* a-InGaZnO₄ (cooling rate 270 K/ps), Zn atom (bonded to 3 O; to 4 O without the defect; 2.00 Å from the defect) at an O vacancy (charge 0; the missing O was bonded to 2 In, 1 Ga and 1 Zn; nearest metals Ga at 1.6 Å, In at 1.9 Å, Zn at 2.0 Å, In at 2.3 Å and In at 3.6 Å): DFT-r2SCAN (remark: not checked against measurements; a learned potential made the glass; with the core hole its sign may differ) initial-state zinc 1s core-electron binding energy minus its mean value in the film without defects 0.82 eV, change in the atom's initial-state Zn 1s binding energy on introducing the defect 0.77 eV
* alpha-quartz silica (space group P3₂21), point defect Pb(Si): DFT-HSE06 (remark: a charge may not be stable) zero-phonon line (ZPL) for hole capture at q = -1 4.73 eV, lattice reorganization energy λ (h⁺ capture, initial q = -1) 1.28 eV, average vibrational quantum for hole capture by a center of charge -1 88 meV, lower bound on the Huang–Rhys factor S for hole capture in charge state -1 14.5, ΔEb (classical, nonradiative hole capture, q = -1) 2.33 eV, emission peak energy for radiative hole capture in charge state -1 3.45 eV